DFT-PBEsol predicts that trirutile CoSb2O6(100) surface (9.3 Å thick film) has a WF of 6.32 eV. DFT-PBE predicts that the neutral point defect V_N (next to 4 Hf and 2 Zr) in Hf1 N2 Zr1 [P4/mmm] ((001)-oriented, in-plane biaxial strain of +1%, supercell size 32 atoms) has a density of states within about 0.4 eV of the Fermi energy of 0.333 states/eV per atom. DFT-PBE gives orthorhombic PtSi(010) surface (7.3 Å thick film) a γ_surf of 1.42 J m-2. DFT-PBE predicts that Ge1 Si1 Ta1 Zr1 [Pmmm] has a mean bond length at the Ta site for 4-fold coordination of 2.688 Å. DFT-PBEsol predicts that Cd3 S2 Se2 Zn1(010) surface [Cm] (4.1 Å thick film) has an ionization potential of 6.05 eV. PET-OMat-S (machine-learned potential) gives Au1 Cu1 Sn8(100) surface [C222] (6.4 Å thick film) a γ_surf of 0.36 J m-2. DFT (LDA) gives a free-standing 2D crystal of Ag1 Bi1 P2 Se6 [R-3] (3 monolayers) (remark: doubtful) a conduction band minimum below the vacuum level of 4.65 eV. DFT (LDA) gives the point defect As_C (next to 3 Nb and 1 Si) in C2 Nb1 Si1 [P63mc] (sublattice concentration 1/16) a density of states within about 0.4 eV of the Fermi energy of 0.400 states/eV per atom.